Computed values

Within HSE06+D3(BJ), Mo3S2Se3Te (#8) is found to have a calculated lowest direct band-gap energy E_dir of 1.770 eV and a hole effective mass mh* harmonically averaged over directions of 0.854 m0. Within HSE06 hybrid DFT, a (11-20)-oriented Ba2AuO2I surface (#166) (10.8 Å film) is found to have a calculated lowest direct band-gap energy E_dir of 3.083 eV. Within r2SCAN+SOC, Ca2BiF (#14) is found to have a calculated lowest direct band-gap energy E_dir of 1.121 eV. Within r2SCAN+D3(BJ), Sn2TeS6 (P-31m) is found to have a calculated lowest direct band-gap energy E_dir of 1.651 eV.